harmonic transition-state theory on optB88-vdW//rev-vdW-DF2 run on HCHO(a) → HCO(a) + H(a) on Ru(0001) precovered with 0.6 p-cymene/nm², 1.59 nm² cell, cymene: p-cymene (remark: the same calculation in rev-vdW-DF2 missed its lab check on clean surfaces' barriers; any barrier to entering the layer is left out) finished: log10(reaction probability per collision from the gas) at 300 °C, site blocking by the layer ignored = 0.0
harmonic transition-state theory on r2SCAN+rVV10//rev-vdW-DF2 run on RhCl(CO)2* → Rh(CO)2* + Cl* on Rh(211) precovered with 7.5 O/nm², in-plane cell area 1.07 nm² (remark: the same calculation in rev-vdW-DF2 missed its lab check on clean surfaces' barriers; the barrier may be too high, as the path starts above the reactants' lowest state; the layer rearranges into a higher form than its reference, and a lower one may exist; the slab's lower magnetic state isn't used; may be too fast, as any rise to the separated fragments isn't counted) finished: log10(reaction probability per collision from the gas) at 300 °C, site blocking by the layer ignored = 0.0
harmonic transition-state theory on rev-vdW-DF2 run on the reaction CH3OH* → CH3O* + H* on Ir(111) precovered with 3.9 CO per nm², 1.03 nm² cell (remark: this method missed its lab check on clean surfaces' barriers; any barrier to entering the layer is left out) finished: log10(reaction probability per collision from the gas) at 300 °C, site blocking by the layer ignored = -4.3
harmonic transition-state theory on rev-vdW-DF2 run on cleavage of SiH4* into SiH3* + H* on a NiSi2(111) slab terminated by Si and pre-covered by 5.2 CH2CHCH2 per nm², in-plane cell area 1.15 nm² (remark: this method missed its lab check on clean surfaces' barriers; the layer has a lower arrangement that the search missed; the surface itself rearranges; the search may have missed a lower arrangement of the layer) finished: log10(reaction probability per collision from the gas) at 300 °C, site blocking by the layer ignored = -13.2